An O atom (bonded to 1 In, 1 Ga and 1 Zn; 3.10 Å from the defect) at an O vacancy (charge 0; the missing O was bonded to 1 In, 1 Ga and 2 Zn; nearest metals Zn at 1.8 Å, Ga at 1.9 Å, In at 2.0 Å, Zn at 2.5 Å and Zn at 3.7 Å) in amorphous InGaZnO4 (cooled at 270 K/ps) was studied in r2SCAN (remark: such values missed their lab check; a learned potential made the glass; the sign means little, as η is near 1), where its C_Q (e²qQ/h) of ¹⁷O equals -4.04 MHz and its asymmetry parameter η of the electric field gradient tensor equals 0.93. An O atom (of a hydroxyl; neighbours Ga at 1.86 Å (which has 4 O), In at 2.19 Å (6 O); H at 0.992 Å; 0.99 Å from the defect) at an O vacancy holding two H (charge +2; as one H on metal and a hydroxyl; the missing O was bonded to 1 In and 2 Ga; nearest metals Ga at 1.7 Å, Ga at 2.2 Å, In at 2.4 Å, In at 3.2 Å and Ga at 3.4 Å) in amorphous In-Ga oxide (In:Ga = 3:1) was studied in LAK on r2SCAN geometries (remark: such values missed their lab check; a learned potential made the glass; includes a lasting rearrangement of the glass; the sign means little, as η is near 1), where its C_Q (e²qQ/h) of ¹⁷O equals 5.12 MHz and its asymmetry parameter η of the electric field gradient tensor equals 0.91. An O atom (bonded to 1 In, 1 Ga and 1 Zn at 1.84 to 2.08 Å) in non-crystalline In–Ga–Zn oxide with [In]:[Ga]:[Zn] = 1:1:2 (no defects, quench #4) was studied in HSE06 on r2SCAN geometries (remark: such values missed their lab check; a learned potential made the glass), where its C_Q (e²qQ/h) of ¹⁷O equals 4.18 MHz. An O atom (bonded to 3 Ga; to 3 Ga and 1 Zn without the defect; 2.75 Å from the defect) at an O vacancy holding one H (charge -1; as H on metal; the missing O was bonded to 3 Ga; nearest metals Ga at 1.6 Å, Ga at 1.8 Å, Ga at 2.1 Å, Ga at 3.4 Å and Ga at 3.4 Å) in amorphous Ga-Zn mixed oxide with a molar Ga-to-Zn ratio of 5:1 was studied in LAK on r2SCAN geometries (remark: such values missed their lab check; a learned potential made the glass; metals trap two of the electrons, and in HSE06 such forms are almost never as stable as charge +1), where its C_Q (e²qQ/h) of ¹⁷O equals 3.08 MHz. An O atom (neighbours Ga at 1.89 Å (which has 5 O), In at 2.11 Å (4 O), In at 2.42 Å (6 O), In at 2.61 Å (6 O); 2.82 Å from the defect) at an O vacancy holding one H (charge -1; as H on metal; the missing O was bonded to 2 In, 1 Ga and 1 Zn; nearest metals In at 1.8 Å, In at 1.9 Å, In at 2.7 Å, In at 3.3 Å and Ga at 3.6 Å) in non-crystalline In–Ga–Zn oxide with [In]:[Ga]:[Zn] = 5:1:3 was studied in LAK on r2SCAN geometries (remark: such values missed their lab check; a learned potential made the glass; it may ionize in a larger cell; metals trap two of the electrons, and in HSE06 such forms are almost never as stable as charge +1), where its C_Q (e²qQ/h) of ¹⁷O equals -2.41 MHz and its asymmetry parameter η of the electric field gradient tensor equals 0.69. An O atom (bonded to 2 In and 2 Zn; 2.99 Å from the defect) at interstitial H (charge -1; as H on metal; nearest metals In at 1.8 Å, In at 2.1 Å, Zn at 2.2 Å, Zn at 2.8 Å and Ga at 3.0 Å) in non-crystalline In–Ga–Zn oxide with [In]:[Ga]:[Zn] = 4:1:1 was studied in LAK on r2SCAN geometries (remark: such values missed their lab check; a learned potential made the glass; the structure isn't a minimum in HSE06; usually not the lowest form at this charge), where its C_Q (e²qQ/h) of ¹⁷O equals -2.14 MHz. An O atom (bonded to 1 In and 2 Ga; 3.36 Å from the defect) at interstitial H (charge -1; as a hydroxyl; nearest metals Ga at 2.5 Å, In at 2.5 Å, Ga at 2.6 Å, Ga at 3.0 Å and Ga at 3.0 Å) in amorphous In-Ga-Zn oxide (In:Ga:Zn = 2:3:1) was studied in r2SCAN (remark: such values missed their lab check; a learned potential made the glass; it may ionize in a larger cell; metals trap two of the electrons, and in HSE06 such forms are almost never as stable as charge +1), where its C_Q (e²qQ/h) of ¹⁷O equals 5.80 MHz and its asymmetry parameter η of the electric field gradient tensor equals 0.31. An O atom (bonded to 3 Ga; 3.28 Å from the defect) at interstitial H (charge -1; as a hydroxyl; nearest metals Ga at 2.6 Å, Ga at 2.6 Å, Ga at 2.7 Å, Ga at 2.8 Å and Ga at 2.8 Å) in amorphous In-Ga mixed oxide with a molar In-to-Ga ratio of 1:5 was studied in r2SCAN (remark: such values missed their lab check; a learned potential made the glass; metals trap two of the electrons, and in HSE06 such forms are almost never as stable as charge +1; includes a lasting rearrangement of the glass), where its C_Q (e²qQ/h) of ¹⁷O equals 4.33 MHz and its asymmetry parameter η of the electric field gradient tensor equals 0.23. Within LAK on r2SCAN geometries, an O atom (bonded to 1 In and 3 Zn; 3.17 Å from the defect) at an O vacancy holding one H (charge +1; as H on metal; the missing O was bonded to 2 In and 2 Zn; nearest metals Zn at 1.8 Å, Zn at 1.9 Å, In at 2.2 Å, In at 2.6 Å and Ga at 3.4 Å) in non-crystalline In–Ga–Zn oxide with [In]:[Ga]:[Zn] = 2:1:2 (remark: such values missed their lab check; a learned potential made the glass) is found to have a C_Q (e²qQ/h) of ¹⁷O of 1.43 MHz. Within LAK on r2SCAN geometries, an O atom (bonded to 3 Ga; 3.81 Å from the defect) (the higher in coupling of 2 such) at an O vacancy holding two H (charge 0; as two H on metals; the missing O was bonded to 4 Ga; nearest metals Ga at 1.6 Å, Ga at 2.1 Å, Ga at 2.3 Å, Ga at 2.3 Å and Ga at 3.2 Å) in amorphous In-Ga mixed oxide with a molar In-to-Ga ratio of 1:2 (remark: such values missed their lab check; a learned potential made the glass) is found to have a C_Q (e²qQ/h) of ¹⁷O of 5.42 MHz. An O atom (bonded to 3 In and 1 Zn; 3.08 Å from the defect) at an O vacancy (charge 0; the missing O was bonded to 4 In; nearest metals In at 2.2 Å, In at 2.2 Å, In at 2.4 Å, In at 2.4 Å and In at 3.1 Å) in non-crystalline In–Ga–Zn oxide with [In]:[Ga]:[Zn] = 4:2:3 was studied in HSE06 on r2SCAN geometries (remark: such values missed their lab check; a learned potential made the glass; the sign means little, as η is near 1), where its C_Q (e²qQ/h) of ¹⁷O equals -1.88 MHz. Within LAK on r2SCAN geometries, an O atom (bonded to 1 Ga and 2 Zn at 1.81 to 1.94 Å) (the higher in coupling of 2 such) in amorphous Ga-Zn mixed oxide with a molar Ga-to-Zn ratio of 1:2 (no defects, quench #1) (remark: such values missed their lab check; a learned potential made the glass) is found to have a C_Q (e²qQ/h) of ¹⁷O of 4.61 MHz. Within HSE06 on r2SCAN geometries, an O atom (bonded to 1 In, 2 Ga and 1 Zn; 2.81 Å from the defect) at interstitial H (charge -1; as H on metal; nearest metals Zn at 1.6 Å, In at 1.9 Å, Ga at 2.8 Å, In at 2.9 Å and In at 2.9 Å) in non-crystalline In–Ga–Zn oxide with [In]:[Ga]:[Zn] = 1:2:1 (remark: such values missed their lab check; a learned potential made the glass; usually not the lowest form at this charge; the sign means little, as η is near 1) is found to have a C_Q (e²qQ/h) of ¹⁷O of -2.44 MHz. An O atom (bonded to 2 In, 1 Ga and 1 Zn; 3.12 Å from the defect) at interstitial H (charge +1; as a hydroxyl; nearest metals In at 2.6 Å, In at 2.7 Å, Ga at 2.9 Å, In at 3.0 Å and Ga at 3.1 Å) in non-crystalline In–Ga–Zn oxide with [In]:[Ga]:[Zn] = 3:1:2 was studied in HSE06 on r2SCAN geometries (remark: such values missed their lab check; a learned potential made the glass), where its C_Q (e²qQ/h) of ¹⁷O equals 1.55 MHz. Within r2SCAN, an O atom (bonded to 3 Ga; 3.77 Å from the defect) at interstitial H (charge -1; as a hydroxyl; nearest metals Ga at 2.3 Å, Zn at 2.5 Å, Ga at 2.8 Å, Zn at 2.8 Å and Ga at 2.9 Å) in non-crystalline In–Ga–Zn oxide with [In]:[Ga]:[Zn] = 1:3:2 (remark: such values missed their lab check; a learned potential made the glass; metals trap two of the electrons, and in HSE06 such forms are almost never as stable as charge +1) is found to have a C_Q (e²qQ/h) of ¹⁷O of 5.25 MHz and an asymmetry parameter η of the electric field gradient tensor of 0.51. An O atom (bonded to 3 In and 1 Ga at 1.83 to 2.49 Å) in non-crystalline In–Ga–Zn oxide with [In]:[Ga]:[Zn] = 2:2:1 (no defects, quench #8) was studied in LAK on r2SCAN geometries (remark: such values missed their lab check; a learned potential made the glass; the sign means little, as η is near 1), where its C_Q (e²qQ/h) of ¹⁷O equals -2.52 MHz. An O atom (bonded to 3 In and 1 Zn; 3.54 Å from the defect) at an O vacancy (charge 0; the missing O was bonded to 2 In and 3 Zn; nearest metals Zn at 2.0 Å, In at 2.0 Å, Zn at 2.1 Å, In at 2.2 Å and Zn at 2.5 Å) in amorphous In-Zn oxide (In:Zn = 1:2) was studied in r2SCAN (remark: such values missed their lab check; a learned potential made the glass; it may ionize in a larger cell), where its C_Q (e²qQ/h) of ¹⁷O equals 1.86 MHz and its asymmetry parameter η of the electric field gradient tensor equals 0.71. Within r2SCAN, an O atom (bonded to 2 In, 1 Ga and 1 Zn; 3.48 Å from the defect) at an O vacancy (charge 0; the missing O was bonded to 2 In, 1 Ga and 1 Zn; nearest metals Ga at 1.6 Å, In at 1.8 Å, Zn at 2.3 Å, In at 2.7 Å and In at 3.5 Å) in amorphous In-Ga-Zn oxide (In:Ga:Zn = 5:1:6) (remark: such values missed their lab check; a learned potential made the glass) is found to have a C_Q (e²qQ/h) of ¹⁷O of 2.55 MHz and an asymmetry parameter η of the electric field gradient tensor of 0.73. Within HSE06 on r2SCAN geometries, an O atom (bonded to 1 In and 2 Ga; 3.83 Å from the defect) at interstitial H (charge +1; as a hydroxyl; nearest metals In at 2.7 Å, In at 2.7 Å, Ga at 2.8 Å, In at 2.8 Å and In at 2.9 Å) in amorphous In-Ga mixed oxide with a molar In-to-Ga ratio of 1:1 (remark: such values missed their lab check; a learned potential made the glass; includes a lasting rearrangement of the glass) is found to have a C_Q (e²qQ/h) of ¹⁷O of 5.18 MHz. Within r2SCAN, an O atom (neighbours Zn at 1.90 Å (which has 3 O), Ga at 1.93 Å (4 O), Zn at 1.95 Å (4 O), Zn at 2.21 Å (4 O); 2.63 Å from the defect) at an O vacancy holding one H (charge +1; as H on metal; the missing O was bonded to 1 Ga and 3 Zn; nearest metals Ga at 1.7 Å, Zn at 2.1 Å, Zn at 2.4 Å, Zn at 2.8 Å and Zn at 3.3 Å) in non-crystalline In–Ga–Zn oxide with [In]:[Ga]:[Zn] = 1:3:6 (remark: such values missed their lab check; a learned potential made the glass) is found to have a C_Q (e²qQ/h) of ¹⁷O of 3.83 MHz and an asymmetry parameter η of the electric field gradient tensor of 0.39. Within r2SCAN, an O atom (bonded to 3 Ga; 3.89 Å from the defect) at interstitial H (charge +1; as a hydroxyl; nearest metals Ga at 2.3 Å, Ga at 2.4 Å, Ga at 2.4 Å, Ga at 2.8 Å and Ga at 3.0 Å) in amorphous Ga2O3 (remark: such values missed their lab check; a learned potential made the glass) is found to have a C_Q (e²qQ/h) of ¹⁷O of 4.89 MHz and an asymmetry parameter η of the electric field gradient tensor of 0.24. An O atom (bonded to 2 In and 1 Zn; 2.73 Å from the defect) at an O vacancy holding two H (charge 0; as two H on metals; the missing O was bonded to 2 In and 2 Zn; nearest metals Zn at 1.9 Å, In at 2.2 Å, Zn at 2.5 Å, In at 2.5 Å and Zn at 3.0 Å) in non-crystalline In–Ga–Zn oxide with [In]:[Ga]:[Zn] = 3:1:1 was studied in LAK on r2SCAN geometries (remark: such values missed their lab check; a learned potential made the glass; the sign means little, as η is near 1), where its C_Q (e²qQ/h) of ¹⁷O equals -2.77 MHz. Within LAK on r2SCAN geometries, an O atom (bonded to 3 In and 1 Ga; 3.51 Å from the defect) at an O vacancy holding one H (charge +1; as H on metal; the missing O was bonded to 1 In and 2 Ga; nearest metals Ga at 2.1 Å, Ga at 2.5 Å, In at 3.1 Å, Ga at 3.2 Å and Ga at 3.6 Å) in amorphous In-Ga mixed oxide with a molar In-to-Ga ratio of 2:1 (remark: such values missed their lab check; a learned potential made the glass) is found to have a C_Q (e²qQ/h) of ¹⁷O of 3.06 MHz. An O atom (bonded to 2 In and 2 Zn; 3.10 Å from the defect) at an O vacancy holding one H (charge -1; as H on metal; the missing O was bonded to 1 In and 3 Zn; nearest metals Zn at 2.0 Å, Zn at 2.1 Å, Zn at 2.4 Å, In at 2.5 Å and Zn at 3.1 Å) in amorphous In-Zn oxide (In:Zn = 1:3) was studied in HSE06 on r2SCAN geometries (remark: such values missed their lab check; a learned potential made the glass; it may ionize in a larger cell; metals trap two of the electrons, and in HSE06 such forms are almost never as stable as charge +1; includes a lasting rearrangement of the glass), where its C_Q (e²qQ/h) of ¹⁷O equals 3.38 MHz.